Computed values

Crystal; Case; Functional; Remark; Shortest nonbonded distance from adsorbate Cl to surface Si [Å]; Largest change in Si-Cl bond length on adsorption [Å]
SiCl4 adsorbed on bare CoSi2(111), ending in a Si-Co-Si trilayer; coverage 0.91 per nm², intact; r2SCAN+rVV10; at best metastable, as a reacted form is lower in r2SCAN+rVV10; 3.87; 0.002
SiCl4 adsorbate on a bare silicon (100) substrate, p(2×2) buckled-dimer surface; molecularly adsorbed at 0.85 per nm²; r2SCAN+rVV10; at best metastable, as a reacted form is lower in r2SCAN+rVV10; 3.23; 0.016